Computed values

## ordered Hg0.25Zn0.75S0.75Te0.25 (space group P3m1), substitutional P on the S site (PS) (next to 3 Hg and 1 Zn), 1 in 12
LDA results
remark: doubtful
net μ_spin per cell: 0.499 μ_B
maximum spin magnetic moment on a single atom: 0.082 μ_B

## elpasolite-type K2LiFeF6 (space group Fm-3m), neutral vacant Fe site (VFe), 40-atom cell
LDA+U results
net μ_spin per cell: 12 μ_B
maximum spin magnetic moment on a single atom: 3.588 μ_B

## EuMg2H6 (space group P4/mmm), Co substituting for Mg, 1 in 8
PBEsol results
net μ_spin per cell: 29 μ_B
maximum spin magnetic moment on a single atom: 6.611 μ_B

## GaAl6BN8 (space group F-43m), neutral vacant N site (VN) (next to 3 Al and 1 Ga), 32-atom cell
PBEsol results
remark: doubtful: the moment doesn't fit the electron count, so bands are partly filled on this k-mesh
net μ_spin per cell: 0.666 μ_B
maximum spin magnetic moment on a single atom: 0.104 μ_B

## MgZn2SSe2 (space group I-4m2), substitutional P on the Se site (PSe), 1 in 10
LDA results
net μ_spin per cell: 1 μ_B
maximum spin magnetic moment on a single atom: 0.252 μ_B

## Rb5AgO2Te (space group P4/mmm), substitutional Zn on the Ag site (ZnAg), 1 in 4
SOGGA results
net μ_spin per cell: 0.924 μ_B
maximum spin magnetic moment on a single atom: 0.022 μ_B

## YSc2N3 (space group Pmmn), substitutional C on the N site (CN) (next to 4 Sc and 2 Y), 8.33% C
optB86b-vdW results
remark: doubtful
net μ_spin per cell: 0.269 μ_B
maximum spin magnetic moment on a single atom: 0.061 μ_B

## ordered AlP0.25As0.25Sb0.5 (space group R3m), neutral vacant Sb site (VSb) (site 1 of 2), 32-atom cell
TPSS results
remark: doubtful: the moment doesn't fit the electron count, so bands are partly filled on this k-mesh
net μ_spin per cell: 0.556 μ_B
maximum spin magnetic moment on a single atom: 0.037 μ_B

## Nb2Mn3Ir (space group P63/mmc), neutral vacant Mn site (VMn), 36-atom cell
PBEsol results
remark: doubtful
net μ_spin per cell: 0.000 μ_B
maximum spin magnetic moment on a single atom: 0.000 μ_B

## In7RuSb8 (space group P-4m2), far pair
optB88-vdW results
net μ_spin per cell: 0.007 μ_B
maximum spin magnetic moment on a single atom: 0.001 μ_B

## TiSn3S2Se6 (space group P3m1), neutral Ti-on-Sn antisite (TiSn) (site 2 of 3), 36-atom cell
r2SCAN+D3(BJ)-ATM results
net μ_spin per cell: 0.061 μ_B
maximum spin magnetic moment on a single atom: 0.042 μ_B

## NaScIn2Cl6 (space group R3), substitutional Hg on the In site (HgIn) (site 2 of 2), 1 in 8
r²SCAN results
net μ_spin per cell: 1 μ_B
maximum spin magnetic moment on a single atom: 0.471 μ_B

## Sr2La2O5 (space group Cmce), substitutional Hf on the La site (HfLa), 1 in 8
TM results
net μ_spin per cell: 1 μ_B
maximum spin magnetic moment on a single atom: 0.255 μ_B

## NaGaAs (space group C2/m), neutral vacant Na site (VNa), 36-atom cell
N12-SX results
remark: doubtful: the k-mesh, or the interpolation on it, may be too coarse
net μ_spin per cell: 1 μ_B
maximum spin magnetic moment on a single atom: 0.047 μ_B

## Zn4SeTe3 (space group P-43m), Sb substituting for Zn, 1 in 16
LDA results
net μ_spin per cell: 0.926 μ_B
maximum spin magnetic moment on a single atom: 0.557 μ_B

## alpha-Ga2O3, substitutional Cr on the Ga site (CrGa), 1 in 16
r2SCAN+rVV10 results
net μ_spin per cell: 3 μ_B
maximum spin magnetic moment on a single atom: 2.556 μ_B

## Sb2Se2Te (space group R3m), Re substituting for Sb (next to 6 Se), 12.5% Re
r²SCAN results
net μ_spin per cell: 2 μ_B
maximum spin magnetic moment on a single atom: 1.243 μ_B

## Mg2GeO4 (space group I41/amd), Ti substituting for Mg, 1 in 8
r²SCAN results
remark: doubtful: the moment doesn't fit the electron count, so bands are partly filled on this k-mesh
net μ_spin per cell: 1.688 μ_B
maximum spin magnetic moment on a single atom: 1.312 μ_B

## Cs2NaTlF6 (space group Fm-3m), substitutional O on the F site (OF), 4.17% O
r²SCAN results
net μ_spin per cell: 1 μ_B
maximum spin magnetic moment on a single atom: 0.922 μ_B

## Zn13Fe2S6Se9 (space group P1), close pair
PBEsol results
net μ_spin per cell: 8 μ_B
maximum spin magnetic moment on a single atom: 3.211 μ_B

## HfGeN2O (space group Cm), substitutional C on the N site (CN) (next to 2 Ge and 1 Hf), 1 in 14
r²SCAN results
net μ_spin per cell: 1 μ_B

## Na3Ag3Mn3Te5S (space group P3), far pair
r2SCAN+rVV10 results
remark: not the ground state
net μ_spin per cell: 30 μ_B
maximum spin magnetic moment on a single atom: 4.484 μ_B

## In7GaSe4S4 (space group P1), neutral In vacancy (site 2 of 7), 32-atom cell
LDA results
remark: doubtful
net μ_spin per cell: 0.207 μ_B
maximum spin magnetic moment on a single atom: 0.069 μ_B

## CsBaIrH6 (space group F-43m), Ni substituting for Ir, 1 in 8
r2SCAN+rVV10 results
net μ_spin per cell: 1 μ_B
maximum spin magnetic moment on a single atom: 0.391 μ_B

## LiLa2RuO6 (space group C2/m), substitutional Re on the Ru site (ReRu), 1 in 4
r²SCAN results
remark: not the ground state
net μ_spin per cell: 7 μ_B
maximum spin magnetic moment on a single atom: 1.603 μ_B

## NbVCo2Ge2 (space group Pm), substitutional Fe on the Co site (Fe_Co) (site 1 of 8), 1 in 16
r²SCAN results
net μ_spin per cell: 1 μ_B
maximum spin magnetic moment on a single atom: 1.203 μ_B

## Rb2Ag2HfS4 (space group C222), substitutional Nb on the Hf site (NbHf), 1 in 4
PBEsol results
remark: doubtful: the moment doesn't fit the electron count, so bands are partly filled on this k-mesh
net μ_spin per cell: 0.750 μ_B
maximum spin magnetic moment on a single atom: 0.378 μ_B

## reidite (ZrSiO4) (space group I41/a), substitutional vanadium on the Si site, 1 in 4
GAM results
net μ_spin per cell: 0.999 μ_B
maximum spin magnetic moment on a single atom: 0.976 μ_B

## GaSF (space group Pnnm), substitutional P on the S site (PS), 1 in 8
TASK results
net μ_spin per cell: 1 μ_B
maximum spin magnetic moment on a single atom: 0.454 μ_B

## Ge2As2Te5 (space group P-3m1), substitutional Cr on the Ge site (CrGe), 1 in 8
r2SCAN+rVV10 results
net μ_spin per cell: 4 μ_B
maximum spin magnetic moment on a single atom: 3.705 μ_B

## Co21Ga2B6 (space group Fm-3m), substitutional Ir on the Co site (IrCo) (next to 2 B), 1 in 21
r²SCAN results
remark: doubtful
net μ_spin per cell: 24.31 μ_B

## Mg3Se2Te (space group Cc), Sb substituting for Te, 1 in 8
r2SCAN+D3(BJ) results
net μ_spin per cell: 1 μ_B
maximum spin magnetic moment on a single atom: 0.279 μ_B